Computed values

r2SCAN+rVV10 run on La/Nb-codoped ZrO2 in the antipolar Pbca phase, 3.12 cation% La and 3.12 cation% Nb, zero stress, one Zr30LaNbO64 special quasirandom structure (SQS) finished: ECN(O) = 3.4, mean bond length at O sites = 2.147 Å
r2SCAN+rVV10 run on Gd,Ce-codoped m-HfO2 (P21/c), 6.25% Gd and 3.12% Ce per cation site, compensating V_O on 1.56% of O sites, zero stress, one Hf29Gd2CeO63 special quasirandom structure (SQS) finished: ECN(O) = 3.4, mean bond length at O sites = 2.136 Å
r2SCAN+rVV10 run on antipolar orthorhombic (Pbca) HfO2 with Sc on 12.5% of the cation sites and Nb on 12.5% of the cation sites, stress-free, one quasi-random Hf24Sc4Nb4O64 cell finished: ECN(O) = 3.4, mean bond length at O sites = 2.118 Å
r2SCAN+rVV10 run on Mg-substituted m-phase Hf0.5Zr0.5O2 (P21/c) with a Mg cation fraction of 6.25% and a compensating O-vacancy fraction of 3.12%, on a (111) polar-phase template at 0% epitaxial strain, in its own energetically favored orientation, one Hf15Zr15Mg2O62 quasirandom configuration (remark: the monoclinic phase is strongly distorted) finished: ECN(O) = 3.2, mean bond length at O sites = 2.125 Å